Calculated properties

HSE gives AlIn₃PAs₃ (R3m) a V/N of 26.3 Å^3/atom.

BLYP+D3 predicts that magnesium oxide (P4₂/mnm) (-1.5% axial strain along [110] at fixed cross-section) has a calculated min. direct gap of 3.516 eV. As measured, unstrained MgO (Fm-3m) has a band gap of 7.8 eV (direct).

r²SCAN predicts that AgCd2InS4 (I-42m) (-4.5% biaxial strain in the (001) plane) has a V/N of 24.3 Å^3/atom.

MACE-MPA-0 (machine-learned potential) predicts that NiPt₂Fe (P4/mmm) (-2.25% axial strain in the [001] direction) has an E_strain of 2.507 meV per atom and a uniaxial stress (+ tensile, − compressive) of -2.871 GPa.